Simulation summary

product complex of the gas-phase protolysis Ru(EtCp)(dmpd) + N2H4 → Ru(NH2NH)(dmpd) + EtCpH, singlet; EtCpH: 1-ethylcyclopentadiene, dmpd: 2,4-dimethylpentadienyl; PBE0-D3(BJ)//ωB97X-D3(BJ) (remark: not checked against measurements); ΔH_298 with respect to the isolated reactants: 81.8 kJ mol⁻¹
two paired substitutional Sc on Al sites at the 180° domain boundary on the (10-10) plane in wurtzite AlN, zigzag inversion domain boundary (IDB*), charge state q = 0, defect at fractional coordinates (0.333, 0.667, 0) and (-0.333, 0.333, 0.5) of the non-polar parent cell, one defect per 93 Å² of wall, planar wall motion; HSE06 on r2SCAN+rVV10 geometries (remark: not checked against measurements); maximum cumulative energy rise as the domain wall passes the defect, easier direction: 3.215 eV; overall barrier to wall passage through the defect, higher-barrier direction: 3.217 eV; DW migration barrier, defect-free, same wall area: 3.071 eV
single N-for-O substitution in a low-density model of amorphous InGaZnO4 at 4.75 g/cm³, O site originally coordinated by Ga (1.82 Å) and two In (2.15 and 2.16 Å); HISS (remark: a learned potential made the glass; not checked against measurements, and a related check on crystals missed; one site in one model); V_O filling energy per ½N2 (charge 0 vacant, -1 occupied, εF at the CBM, negative if energy is released): -0.34 eV; V_O filling energy per ½N2 (charge +2 vacant, -1 occupied, εF at the CBM, negative if energy is released): -1.56 eV
amorphous In-Zn-O with In:Zn = 1:3, Zn atom (bonded to 4 O at 1.93 to 1.98 Å) (the higher in coupling of 2 such), quenched, defect-free, sample ID 2; DFT (r2SCAN) (remark: such values missed their lab check; a learned potential made the glass); zinc-67 quadrupolar coupling C_Q: 8.1 MHz; ηQ: 0.39
dissociative (e,2e) reaction of gas-phase WCl4Br leading to neutral WCl3Br and the Cl⁺ ion; PBE0-D3(BJ)//ωB97X-D3(BJ) (remark: not checked against measurements); thermodynamic threshold energy at 0 K: 15.74 eV
zinc-blende SiGe, Zn at an interstitial site (Zn_i), alloy with ordered site occupancy, spin-only moment 0 μ_B at charge state +2, 1 μ_B at charge state +1; DD-r2SCAN + one-dimensional multiphonon theory with HSE06 coupling (remark: other routes probably dominate; such values missed their lab check badly, and real capture can be far faster); σp (direct multiphonon, 300 K, q = +1): 4.6e-19 cm²
monoclinic HfO2 (P21/c), Cr on Hf's site, charge +1, spin 1/2, about C1 symmetry, nucleus: O with 1 Cr at 2.07 Å and 3 Hf at 2.17 to 2.29 Å, 2.07 Å from the atom with the most spin; DD-PBE0 on HSE06 geometries; isotropic ¹⁷O hyperfine constant A_iso: 0.77 MHz; anisotropic ¹⁷O hyperfine coupling constant b (A∥ = a + 2b): 3.69 MHz; ¹⁷O quadrupole coupling constant: -2.82 MHz; Voronoi spin population of the atom: -0.003 electrons
dehydrated amorphous SiO2 with 1.4 free OH groups per nm² and strained, exposed Si atoms, reaction O-H* + SiHCl3 → O-SiHCl2* + HCl, cell footprint 1.45 nm², gas pressure set to 10 Pa; transition-state theory on HSE06-D3(BJ)//r2SCAN+rVV10 (remark: r2SCAN+rVV10 missed its lab check on sticking probabilities; a higher saddle may lie on the way; one patch of a glass that a learned potential made; the slab has a lower form; with estimated vibrations); log10 of the rate constant from the adsorbed state in s⁻¹ at 250 °C: 2.5
the 180° domain wall on (110) in polar orthorhombic (Pca21) Hf0.5Zr0.5O2, with the tetragonal pattern reversed and the polar layers shifted by half a cell, cations ordered in planes that alternate along c; LDA on r2SCAN+rVV10 geometries (remark: not checked against measurements; the cell's two walls differ); domain wall energy density: 742.1 mJ/m²; rigid-wall hopping barrier for one step, O staying in its cation tetrahedron: 156.3 mJ/m²
gaseous AlCl2(NEt2), name: dichloro(diethylamido)aluminium; binary-encounter-Bethe (BEB) theory on Hartree-Fock orbitals with an ωB97M-V threshold (remark: not checked against measurements); electron-impact TICS at 10 eV: 0.217 Å²; electron-impact TICS at 12 eV: 0.538 Å²; electron-impact TICS at 15 eV: 2.20 Å²; electron-impact TICS at 20 eV: 7.02 Å²; electron-impact TICS at 30 eV: 14.0 Å²; electron-impact TICS at 50 eV: 19.8 Å²
clean W(110), reaction HfCl4 → HfCl3* + Cl* at a full inhibitor layer of butyltrihydroxysilane (bound by Si(nBu)(OH)3 → SiC4H11O3* + ½ H2; 5.4 per nm²), cell footprint 1.48 nm², gas pressure set to 10 Pa; transition-state theory on rev-vdW-DF2//r2SCAN+rVV10 (remark: not checked against measurements; from a constrained structure, not a true saddle; the inhibitors move aside, over an unknown barrier; the top may be a constrained point on the way into the layer; with estimated vibrations); log10 of the rate constant from the adsorbed state in s⁻¹ at 250 °C: -22.8
hexagonal La2O3, O interstitial (O_i), charge +1, spin 1/2, about Ci symmetry, nucleus: O with 4 La at 2.38 to 2.41 Å and 1 O at 2.60 Å, 2.6 Å from the atom with the most spin, mean of 2 alike; r2SCAN on HSE06 geometries (remark: this charge is never the stable one; in a test radical the isotropic part was over 25% off the all-electron value); isotropic ¹⁷O hyperfine constant A_iso: -7.13 MHz; anisotropic ¹⁷O hyperfine coupling constant b (A∥ = a + 2b): -7.78 MHz
pair of neutral Ne and Mn atoms in vacuum, screened-to-unscreened ratio of the internuclear potential, for the lowest state found; scalar-relativistic r2SCAN (remark: not checked against measurements); Coulomb screening function at an internuclear distance of 0.9 Å: 0.0179; Coulomb screening function at an internuclear distance of 1 Å: 0.0128; Coulomb screening function at an internuclear distance of 1.1 Å: 0.00901; Coulomb screening function at an internuclear distance of 1.2 Å: 0.00630; Coulomb screening function at an internuclear distance of 1.3 Å: 0.00448; Coulomb screening function at an internuclear distance of 1.4 Å: 0.00307
h-BN (P63/mmc), Co on B's site; DD-RSH-CAM (remark: this method missed its lab check on levels); ZPL (e⁻ capture at q = 0): 3.52 eV; Franck-Condon shift dFC for capture of an electron by a center of charge 0: 0.47 eV; average phonon energy ⟨ħω⟩ for electron trapping at a defect of charge 0: 142 meV; lower bound on the HR factor for electron capture at charge 0: 3.3; configuration-coordinate crossing-point barrier for electron capture by the 0 charge state: 5.03 eV; luminescence peak if a centre of charge 0 captures an electron radiatively: 3.06 eV
amorphous multicomponent oxide with In, Ga and Zn cations in a mole ratio of 5:1:6, O vacancy holding two H (charge +1; as one H on metal and a hydroxyl; the missing O was bonded to 2 In and 1 Ga; nearest metals Ga at 1.9 Å, In at 2.4 Å, In at 2.5 Å, Zn at 3.2 Å and Zn at 3.7 Å); LAK on r2SCAN geometries (remark: not checked against measurements; a learned potential made the glass; this form is never the stable one in HSE06); root-mean-square width of the entire electron spin resonance spectrum arising from indium, gallium and hydrogen hyperfine interactions: 696.6 mT; standard deviation of the full EPR spectrum due to In, Ga and H hyperfine splittings excluding the largest-contributing nucleus: 14.5 mT; unpaired-spin participation ratio relative to the cell size (about 160 atoms): 0.026
gaseous Ni(CO)⁻, doublet, anion of: carbonylnickel; ωB97X-D3(BJ); zero-point energy EZP: 0.197 eV
Si2N2O on a Si(001) substrate, Si dangling bond (backed by three Si, a centre of the Pb family) near the interface, 0.8 Å into the Si from interface 1, total charge +1, reaction: among the atoms of Si-H + H in a bond of the channel, a step that breaks Si-H and forms Si-Si and H-H; HISS + transition-state theory with a kT/h prefactor (remark: one path at one site in one model; a more direct path may be much lower; the H2 is bound to the site; the same calculation in HSE06 missed its lab check); log₁₀ of the forward reaction rate (s⁻¹) including zero-point energy at 125 °C: -3.0; log₁₀ of the forward reaction rate (s⁻¹) including zero-point energy at 400 °C: 3.8; log10 of the backward rate constant in s⁻¹, including ZPE correction, at 125 °C: 5.7; log10 of the backward rate constant in s⁻¹, including ZPE correction, at 400 °C: 8.9
aqueous equilibrium [AsO2(OH)2]⁻ + C6H6O2 ⇌ [As(C6H4O2)(OH)4]⁻, ligand, in any protonation state: catecholate; PBE0-D3(BJ)/SMD//B3LYP-D4 with 12 explicit outer waters (remark: not checked against measurements, and ωB97M-V/SMD's mean absolute error on binding constants is 1.8 log units); decimal logarithm of the equilibrium constant K at 25 °C: -5.3
Si(100)-(2×1), with one OH and one H on each dimer, and every OH on the same side of the row, C atom (in a molecule with no bond to the surface; bonded to 3 H and C) of intact adsorbed acetic acid, coverage 0.85 per nm²; HSE06 ΔSCF on r2SCAN+rVV10 geometries (remark: not checked against measurements; at best metastable, as a reacted form is lower); C 1s core-level shift (CLS) from the line of C with bonds to 3 H and to C in gas-phase AcOH: -1.35 eV
diamond (C), Au at an interstitial site (Au_i), ground-state configuration along the migration path; DFT-PBEsol (remark: the same calculation in r2SCAN missed its lab check); lowest principal value of the elastic dipole tensor for q = +1, EF = E_VBM (positive = expansive): 50.4 eV; intermediate principal double-force moment of the defect (elastic dipole, positive = expansive), charge +1, Fermi level at the top of the valence band: 60.3 eV; highest principal component of the elastic dipole tensor, P_max (charge state +1, Fermi level at the valence band maximum, positive for expansion of the host): 100.2 eV
gaseous CrOCl4⁺, doublet, rearranged, cation of: tetrachlorooxochromium; ωB97X-D3(BJ); zero-point energy EZP: 0.257 eV; harmonic wavenumber of the lowest-frequency vibration: 52 cm^-1; max. harmonic vib. freq.: 1207 cm^-1
sinoite (Si2N2O), missing Si atom (v_Si), spin state with total moment 1 μB for defect charge -1 and 0 μB for defect charge -2, metastable form of the defect at charge -1; hybrid DFT (HSE06) (remark: one charge is never the lowest (negative U); such values missed their lab check); E(q = -1, Req of q = -2) − E(q = -1, Req of q = -1): 0.90 eV; S (q = -1, from the q = -2 geometry): 13; effective vibrational energy ħΩ of the charge -1 state along the -1/-2 configuration coordinate: 57 meV; E(q = -2, Req of q = -1) − E(q = -2, Req of q = -2): 1.16 eV; S (q = -2, from the q = -1 geometry): 17; effective vibrational energy ħΩ of the charge -2 state along the -1/-2 configuration coordinate: 61 meV
amorphous In-Zn-O with In:Zn = 1:5, Zn atom (with a share of the trapped electrons; neighbours O at 1.97, 1.99 and 2.00 Å; nearest metal Zn at 2.61 Å; 2.11 Å from the defect) at an O vacancy (charge 0; the missing O was bonded to 4 Zn; nearest metals Zn at 1.4 Å, Zn at 1.7 Å, Zn at 2.1 Å, Zn at 2.5 Å and Zn at 3.6 Å); HSE06 on r2SCAN geometries (remark: such values missed their lab check; a learned potential made the glass); zinc-67 quadrupolar coupling C_Q: 9.6 MHz; ηQ: 0.56
a single Ir adatom at a B step (with a triangular microfacet), with In in every second site of its edge, of Ir(111); transition-state theory on RPBE with r2SCAN+rVV10's prefactor (remark: the same calculation in r2SCAN+rVV10 missed its lab check on barriers; the adatom is metastable, as it's lower once it enters or rearranges the surface; the added element's arrangement is assumed); edge-diffusion jump rate per path along the base of the step at 25 °C: 1.2 s⁻¹; edge-diffusion jump rate per path along the base of the step at 100 °C: 360 s⁻¹; edge-diffusion jump rate per path along the base of the step at 250 °C: 230000 s⁻¹; edge-diffusion jump rate per path along the base of the step at 400 °C: 8.3e+06 s⁻¹
AlB2-type MgB2, structure optimized with r2SCAN; DFT-PBEsol; ⟨vF⟩: 9.26 ×10⁵ m/s
a-Al2O3/β-Ga2O3(-201), O atom (bonded to 3 Al at 1.76 to 1.93 Å; 5.0 Å into the amorphous Al2O3 from the interface) in a stack; HSE06 ΔSCF (remark: atoms' shifts narrowly missed their lab check; one small model of the interface; the glass has partly ordered; includes this model's interface dipole); O 1s binding energy shift with respect to the average peak position within the β-Ga2O3: 0.08 eV
O_i in a-In-Zn-O (In:Zn = 1:1), at a site where it rests at charge 0 as a peroxide ion, with O bonded to Zn at 1.97 Å, In at 2.33 Å, In at 2.40 Å, and O bonded to In at 2.17 Å, Zn at 2.35 Å, In at 2.38 Å; HSE06 (relaxed in HSE06) (remark: a learned potential made the glass; not checked against measurements, and a related check on crystals missed; one site in one model); effective correlation energy U_eff: -0.67 eV
the gas-phase ion-pair formation e⁻ + BaCl → Ba⁺ + Cl⁻ + e⁻; r2SCAN-D4//ωB97X-D3(BJ) (remark: not checked against measurements); thermodynamic threshold energy at 0 K: 6.39 eV
TaC (Fm-3m, cubic), Ta-site Cu (Cu_Ta); DFT (r2SCAN); Cu Bader charge: 0.67 e; local magnetic moment on Cu: 0.0 μB; relaxation volume: -0.3 Å³; minimum Cu-C distance: 2.11 Å
gas-phase dissociative electron attachment e⁻ + Ga(allyl)3 → Ga(allyl)2⁻ + allyl; ωB97M-V//ωB97X-D3(BJ) (remark: not checked against measurements); thermodynamic threshold energy at 0 K: 0.84 eV
monoclinic (P21/c) Hf0.5Zr0.5O2 with Er on 6.25% of the cation sites and compensating vacancies on 1.56% of the O sites, clamped to the polar phase's (111) plane at +2% biaxial strain, in its own lowest orientation, one quasi-random Hf15Zr15Er2O63 cell; DFT (LDA) (remark: not checked against measurements); shortest pseudocubic lattice parameter: 4.930 Å; intermediate-length cell edge in the pseudocubic setting: 5.077 Å; max(apc, bpc, cpc): 5.286 Å
pair of neutral P and Ta atoms in vacuum, lowest electronic state found, relative to the separated-atom limit; scalar-relativistic MP2 (remark: not checked against measurements; lacks spin-orbit coupling, which matters here); interaction energy at a separation of 0.9 Å: 190.8 eV; interaction energy at a separation of 1 Å: 120.1 eV; interaction energy at a separation of 1.3 Å: 30.01 eV; interaction energy at a separation of 1.4 Å: 18.43 eV; interaction energy at a separation of 1.5 Å: 9.894 eV; interaction energy at a separation of 1.6 Å: 3.961 eV